Simulation summary

When the Ir_Co defect 4.3 Å beneath the Co/Si-terminated (100) surface of CoSi is calculated with BEEF-vdW on rescaled rev-vdW-DF2 geometries (remark: the same calculation in rev-vdW-DF2 missed its lab check on pure metals; the clean slab may be magnetic), the Ir_Co defect formation energy (μ_Ir from solid Ir, μ_Co from ferromagnetic bulk Co) is 0.24 eV.
When one rhodium atom incorporated on the molybdenum sublattice of Mo₃Si at 2.4 Å below the silicon-terminated (110) face is calculated with RPBE on rescaled rev-vdW-DF2 geometries (remark: the same calculation in rev-vdW-DF2 missed its lab check on pure metals), the Rh_Mo defect formation energy with chemical potentials from solid Rh and solid Mo is 0.29 eV and the segregation energy E_seg with respect to the same type of site at a depth of 4.1 Å (negative if this site is favoured) is -0.27 eV.
We ran BEEF-vdW on rescaled rev-vdW-DF2 geometries on Ga in place of one Ru atom 0.3 Å below the Ru(10-11) surface (remark: the same calculation in rev-vdW-DF2 missed its lab check on pure metals) and found that its substitution energy E_sub with GaH₃ gas minus 3/2 H₂ as the Ga reservoir and solid Ru as the Ru reservoir is -2.71 eV and its segregation energy E_seg with respect to the same type of site at a depth of 4.4 Å (negative if this site is favoured) is -1.27 eV.
We ran BEEF-vdW on rescaled rev-vdW-DF2 geometries on the Rh_Si defect 5.1 Å beneath the Si/Ti-terminated (0001) surface of Ti₅Si₃ (remark: the same calculation in rev-vdW-DF2 missed its lab check on pure metals) and found that its Rh_Si defect formation energy with chemical potentials from solid Rh and solid Si is 1.19 eV.
When Bi at an Ti site in a-TiB₂ (site-averaged) is calculated with r2SCAN (remark: not checked against measurements; a learned potential made the glass), the E_sub (vs. bulk Bi and bulk Ti) is 6.24 eV.
We ran r2SCAN+rVV10 on rescaled rev-vdW-DF2 geometries on substitutional Rh at the Ti site 0.8 Å below the Si/Ti-terminated TiSi(210) surface (a > c > b) (remark: the same calculation in rev-vdW-DF2 missed its lab check on pure metals) and found that its Rh_Ti defect formation energy with chemical potentials from solid Rh and solid Ti is 0.55 eV and its segregation energy E_seg with respect to the same type of site at a depth of 5.1 Å (negative if this site is favoured) is -0.75 eV.
When Ga at an Zr site in a-Cu₅₀Zr₅₀ (site-averaged) is calculated with RPBE on r2SCAN geometries (remark: not checked against measurements; a learned potential made the glass; only 1 site gave a value), the E_sub (vs. bulk Ga and bulk Zr) is -0.29 eV.
We ran BEEF-vdW on rescaled rev-vdW-DF2 geometries on the Al-terminated Al₃Ta(110) slab with Ir substituted at one Al site 5.3 Å below the surface (remark: the same calculation in rev-vdW-DF2 missed its lab check on pure metals) and found that its Ir_Al defect formation energy with chemical potentials from solid Ir and solid Al is -0.15 eV.
When B on W's site in amorphous W36Si14N50 (mean over sites) is calculated with RPBE on r2SCAN geometries (remark: not checked against measurements; a learned potential made the glass), the E_sub (vs. bulk B and bulk W) is -0.36 eV.
When In at an Ti site in a-Ti₃₅Al₁₅N₅₀ (site-averaged) is calculated with RPBE on r2SCAN geometries (remark: not checked against measurements; a learned potential made the glass), the E_sub (vs. bulk In and bulk Ti) is 3.59 eV.
When substitutional Br at the Mo site 4.6 Å below the Mo/Si-terminated (110) surface of tetragonal MoSi₂ (optimized geometry has Br off its nominal site) is calculated with r2SCAN+rVV10 on rescaled rev-vdW-DF2 geometries (remark: the same calculation in rev-vdW-DF2 missed its lab check on pure metals), the substitution energy of Br for Mo (Br referenced to gas-phase HBr minus ½ H₂, Mo to solid Mo) is 8.18 eV.
When the Si-terminated ZrSi₂(021) slab with Rh substituted at one Si site 0.4 Å below the surface (setting with b > a > c, off-site relaxation of Rh) is calculated with BEEF-vdW on rescaled rev-vdW-DF2 geometries (remark: the same calculation in rev-vdW-DF2 missed its lab check on pure metals), the Rh_Si defect formation energy with chemical potentials from solid Rh and solid Si is -1.08 eV and the segregation energy E_seg with respect to the same type of site at a depth of 5.3 Å (negative if this site is favoured) is -1.53 eV.
We ran rev-vdW-DF2 on a single Zn-for-Ti substitution in the top atomic plane of the Si/Ti-terminated C54-TiSi₂(131) slab (indexed with a < b < c) (remark: this method missed its lab check on pure metals) and found that its Zn_Ti defect formation energy with chemical potentials from solid Zn and solid Ti is 1.00 eV and its segregation energy E_seg with respect to the same type of site at a depth of 4.6 Å (negative if this site is favoured) is -2.12 eV.
We ran BEEF-vdW on rescaled rev-vdW-DF2 geometries on Sc_Si in NiSi₂(111) (Si-terminated, top-plane site) (remark: the same calculation in rev-vdW-DF2 missed its lab check on pure metals) and found that its Sc_Si defect formation energy with chemical potentials from solid Sc and solid Si is -0.84 eV and its segregation energy E_seg with respect to the same type of site at a depth of 4.6 Å (negative if this site is favoured) is -0.25 eV.
When Sb in place of one Si atom 0.4 Å below the Sc-terminated ScSi(010) surface (axes c < a < b, Sb relaxes off the site) is calculated with r2SCAN+rVV10 on rescaled rev-vdW-DF2 geometries (remark: the same calculation in rev-vdW-DF2 missed its lab check on pure metals; run without spin, though it may be magnetic), the substitution energy E_sub with SbH₃ gas minus 3/2 H₂ as the Sb reservoir and solid Si as the Si reservoir is -1.58 eV.
When Mg in place of one Ni atom 4.3 Å below the Al-terminated NiAl(100) surface is calculated with rev-vdW-DF2 (remark: this method missed its lab check on pure metals; the clean slab may be magnetic), the Mg_Ni defect formation energy (μ_Mg from solid Mg, μ_Ni from ferromagnetic bulk Ni) is 2.13 eV.